Computed values

At the hybrid DFT (HSE06) level, a rhombohedral InAl3As2Sb2(11-20) slab (#160) (4.3 Å thick film) shows a mean nearest-neighbour distance of 2.509 angstrom, a film thickness t from the outermost nuclear positions of 2.849 angstrom and a shortest nearest-neighbor distance of 2.397 angstrom.
At the rigid-ion Morse (force field) level, monoclinic CaSn2Ge2O9 (#5) (remark: doubtful: it relaxed to a cell whose proportions differ from the given one's by over 8%) shows an ω_max(Γ) of the simulation cell of 937.7 cm⁻¹ and an enthalpy of mixing ΔH_mix from the C2 end members CaGe4O9 and CaSn4O9 of 51.27 meV atom⁻¹.
At the DFT (r2SCAN) level, Ni4ZnO5 (C2/m) (remark: not the ground state) shows a largest local magnetic moment (spin contribution) of 1.690 μ_B.
According to DFT (PBEsol), an orthorhombic scandium indium gallium nitride Sc2In2GaN5(010) slab (#71) (6.8 Å thick film) has a CBM depth below vacuum of 3.58 eV.
According to DFT (PBEsol), a cubic intermetallic HfFeRhAl(110) slab (#216) (10.8 Å thick film) has an electron work function of 4.48 eV.
According to hybrid DFT (HSE06), a neutral Ga-on-Ti antisite (next to 3 As, 3 Ga and 2 Ti) in Ti10Ga3As3 (P-62m) (48-atom cell) has an electronic density of states near the Fermi level (within about 0.4 eV) of 0.457 states/eV per atom.
According to DFT (r2SCAN), Lu_Ag in tetragonal silver gallium disulfide (substituted fraction x = 1/10) has a ΔE_sub of -0.27 eV.
According to HISS, CsRb4Br5 (Immm) has a computed largest energy gap near the Fermi level of 5.938 eV and a computed HOMO-LUMO gap of 5.938 eV.
At the r²SCAN+D3(BJ)-ATM level, trigonal copper gallium aluminum oxide Cu4Ga3AlO8 (#164) (remark: doubtful: it includes the strain energy of another functional's geometry) shows a heat of formation of -1.72 eV per atom.
At the r²SCAN+SOC level, a rhombohedral tantalum niobium phosphide Ta2NbP3(10-10) slab (#155) (6.6 Å thick film) shows a computed band gap Eg of 0.00 eV.
According to PBEsol+D3, V_Ga (q = 0) in rhombohedral ordered In0.75Ga0.25Se (#160) (32-atom supercell) has a largest local magnetic moment (spin contribution) of 0.063 μ_B.
According to DFT (PBEsol), Hf_Ir in Cu3Au-type NbIr3 (substituted fraction x = 1/24) has a ΔE_sub of 0.66 eV.
According to hybrid DFT (HSE06), Tl_Cd (site 3 of 5) in trigonal Cd5ZnS5Te (#156) (substituted fraction x = 1/20) (remark: doubtful) has a M_tot per cell of 0.500 μ_B and a largest local magnetic moment (spin contribution) of 0.131 μ_B.
At the PET-OMAD-S (machine-learned potential) level, an anticotunnite dimagnesium silicide(001) slab (4.0 Å thick film) shows a γ_surf of 0.76 J/m^2.
According to DFT (PBEsol), monoclinic Sb3Te2Se2 (#12) has an atomic volume of 29.9 Å3/atom.
At the DFT (PBEsol) level, a tetragonal intermetallic Au5AgZn4(110) slab (#123) (6.4 Å thick film) shows a γ_surf of 1.02 J/m^2.
At the DFT (PBEsol) level, the (110) surface of Au5Zn4Al (P4/mmm) (8.9 Å film) shows an electronic density of states near the Fermi level (within about 0.2 eV) of 0.279 states/eV per atom.
At the hybrid DFT (HSE06) level, a neutral V-on-Ti antisite in Hf3TiVN5 (R3m) (40-atom cell) (remark: doubtful: the cells may be in different spin or electronic states, so their differences needn't come from the stated change) shows a M_tot per cell of 8.191 μ_B and a largest local magnetic moment (spin contribution) of 1.852 μ_B.
According to DFT (r2SCAN), orthorhombic intermetallic MgZr3 (#69) has an electronic density of states near the Fermi level (within about 0.4 eV) of 0.947 states/eV per atom, a Hill-averaged shear modulus GH of 43.24 GPa, a polycrystalline Young's modulus (Hill) of 110.3 GPa, a Poisson's ratio νH in the Hill approximation of 0.275, a longitudinal sound speed in the polycrystalline material of 5.032 km s⁻¹ and a vt (polycrystal) of 2.804 km s⁻¹.
According to DFT (r2SCAN), a tetragonal intermetallic Ta4Rh5In(110) slab (#123) (6.1 Å thick film) has a γ_surf of 2.39 J/m^2.
At the DFT (PBEsol) level, a tetragonal lead cadmium tin telluride Pb2CdSnTe4(110) slab (#99) (6.3 Å thick film) shows a γ_surf of 0.18 J/m^2.
According to hybrid DFT (HSE06), monoclinic MnMo5Ru2C4N4 (#8) (middle pair) has an electronic density of states near the Fermi level (within about 0.4 eV) of 0.310 states/eV per atom.
According to DFT-LDA, a sheet of CaZnAsCl (R-3m) (2 layers) has a hole conductivity effective mass (directional harmonic mean) of 0.220 m_0.
At the DFT (PBEsol) level, Sr2PtI (P21/m) shows an electronic density of states near the Fermi level (within about 0.4 eV) of 0.406 states/eV per atom.